Computed values

[r2SCAN+U+rVV10] CuPuCl6 in C2/m, monoclinic: Cu magnetic moment = -0.59 Bohr magnetons, Pu magnetic moment = 3.88 Bohr magnetons
[r2SCAN shifted to the HSE06 gap] NaLiH2 in R-3m, rhombohedral: static refractive index n(0) = 1.74, optical permittivity ε_opt = 3.04, n at 589 nm = 1.80, long-wavelength birefringence = 0.014, birefringence at a wavelength of 589 nm = 0.017, Abbe number = 20
[r²SCAN] Zr2Rh5AlB2 in P4/mbm, tetragonal: Al quadrupolar coupling constant C_Q (absolute value) = 2.94 MHz, highest Al NQR frequency = 0.882 MHz, electric field gradient V_zz at B = -0.30 ×10²¹ V/m², η_Q(B) = 0.27, B quadrupolar coupling constant C_Q (absolute value) = 0.296 MHz, highest B NQR frequency = 0.150 MHz
[r²SCAN] La4Au3In in Pmm2, orthorhombic: mean Bader basin volume V_Bader of La = 24.9 Å3, mean Bader basin volume V_Bader of Au = 32.8 Å3, mean Bader basin volume V_Bader of In = 33.2 Å3
[r2SCAN+U] Ag3Cd2PuO6 in C2/m, monoclinic: nearest-neighbour Ag–O distance = 2.06 Å, nearest-neighbour Pu–O distance = 2.16 Å, nearest-neighbour Cd–O distance = 2.31 Å
[HSE06] Cu3Ru4O12 in Im-3, cubic: calculated band gap = 0.00 eV
[r²SCAN] Sr2MnRh4Sb3 in P-4m2, tetragonal: density of states at the Fermi level with spin-orbit coupling = 0.54 per eV per atom
[r²SCAN] Ca2AlSn2 in C2/m, monoclinic: volume = 27.3 Å^3/atom
[r2SCAN+rVV10] Rb3CuS2 in R-3c: average Bader charge of Rb = 0.78 e, average Bader charge of Cu = 0.17 e, average Bader charge of S = -1.26 e
[r²SCAN] TlCrPuO6 in P-31c: Cr-projected spin moment magnitude from a calculation with spin-orbit coupling = 2.14 Bohr magnetons, Pu-projected spin moment magnitude from a calculation with spin-orbit coupling = 2.23 Bohr magnetons, total spin moment (SOC included) = 4.83 μB per formula unit
[r2SCAN+rVV10] demicheleite-(I) (bismuth sulfoiodide) in Pnma, orthorhombic: electron effective mass along the b axis = 0.24 m_e, c-axis electron effective mass = 0.40 m_e, electron effective mass along the a axis = 1.4 m_e
[r²SCAN] Ca2Mg6Ge3 in P-62m, hexagonal (remark: metallic, and in good metals electrons carry most of the heat): Pugh's ductility index (B/G) = 1.80, longitudinal speed of sound = 5.26 km/s, transverse wave speed c_T = 2.97 km/s, Debye-averaged speed of sound = 3.31 km/s, T_D = 343 K, amorphous limit of the lattice thermal conductivity = 0.76 W/mK
[r²SCAN] Sr3Pt4As4 in Immm, orthorhombic: position of the reflectivity dip = 430 nm, R at the reflectance dip = 32 %
[r2SCAN shifted to the HSE06 gap] Na2SbF5 (sodium pentafluoroantimonate(III)) in P2_12_12_1, orthorhombic: static refractive index n(0) = 1.51, optical permittivity ε_opt = 2.27, n at 589 nm = 1.53, long-wavelength birefringence = 0.049, birefringence at a wavelength of 589 nm = 0.053, Abbe number = 39; vs measured: refractive index 1.435 (at 589 nm, least principal value)
[r²SCAN] Y3Rh3Si2 in Pnma, orthorhombic: mean Bader basin volume V_Bader of Y = 15.6 Å3, mean Bader basin volume V_Bader of Rh = 24.6 Å3, mean Bader basin volume V_Bader of Si = 16.5 Å3
[r²SCAN] SrHfS3 (strontium hafnium sulfide) in P2_1/m, monoclinic: nearest-neighbour Hf–S distance = 2.35 Å, nearest-neighbour Sr–S distance = 2.91 Å